Calculated properties

Q: What does r2SCAN give for monoclinic MnAlB (space group C2/m, no. 12)?
A: The average bond length from Al to its 2 closest atoms is 2.165 angstrom.

Task: estimate the GAM result for orthorhombic Ca2Pd2Ga (space group Fdd2, no. 43).
Answer: density of states within about 0.4 eV of the Fermi energy 0.477 states/eV per atom

Q: What does LDA give for an atomically thin sheet of ordered AgBr0.5I0.5 (two stacked monolayers, same orientation, iodine over hollow sites)?
A: The interlayer binding energy of the bilayer is 0.175 J/m2.

Task: estimate the WC result for orthorhombic PdPbS (space group Pca21, no. 29).
Answer: theoretical electronic band gap 0.00 eV

Task: estimate the r2SCAN result for hexagonal Mo2Cu3Ni3 (space group P-6m2, no. 187).
Answer: lattice constant a 5.177 angstrom, cell parameter along the c axis 4.185 angstrom, calculated density 9.550 g/cm^3, mean nearest-neighbor separation 2.542 angstrom and average bond length from Mo to its 12 closest atoms 2.583 angstrom

Task: estimate the r2SCAN result for trigonal InAl2NP2 (space group P3m1, no. 156).
Answer: strong-absorption onset (α = 10 μm⁻¹) 2.902 eV, reflectance at 589 nm 25.16 %, refractive index at 589 nm 2.997, 589 nm extinction coefficient 0.206, refractive index at 193 nm 1.834 and 193 nm extinction coefficient 2.448

Task: estimate the r2SCAN result for cubic GdYAl4 (space group F-43m, no. 216) (m/n superlattice, m = 1, n = 1).
Answer: average volume per atom 20.3 Å^3/atom

Q: What does PBEsol give for orthorhombic LiCu2Pd2In (space group Imm2, no. 44) (m/n superlattice, m = 1, n = 1)?
A: The density of states within about 0.4 eV of the Fermi energy is 0.315 states/eV per atom.

Task: estimate the WC result for tetragonal Fe2CoPdNi4 (space group P4/mmm, no. 123) (m/n superlattice, m = 1, n = 1).
Answer: density of states within about 0.4 eV of the Fermi energy 0.838 states/eV per atom, electron spin polarization in an energy window around E_F -55.25 % and largest local spin magnetic moment μ_spin 2.855 μB

Q: What does PBEsol give for monoclinic ordered IrSi0.5Ge0.5P (space group Pm, no. 6) (m/n superlattice, m = 2, n = 2)?
A: The arithmetic mean of the Voigt and Reuss shear moduli is 121.5 GPa, the Young's modulus (Voigt–Reuss–Hill average) is 302.3 GPa, the Voigt-Reuss-Hill Poisson ratio ν_VRH is 0.244, the longitudinal sound velocity v_l (polycrystalline) is 6.031 km s⁻¹, the polycrystalline shear wave velocity is 3.509 km s⁻¹ and the θ_D from the mean sound velocity is 466.4 K.

Q: What does vdW-DF-C09 give for TaIr (space group P4/mmm) (remark: doubtful: it includes the strain energy of another functional's geometry)?
A: The formation energy from the elements is -0.61 eV atom⁻¹.

Q: What does PET-OMat-S (machine-learned potential) give for trigonal ordered PdPtSi0.5Ge0.5 (space group P3m1, no. 156) (m/n superlattice, m = 2, n = 2)?
A: The formation energy from the elements is -0.57 eV atom⁻¹.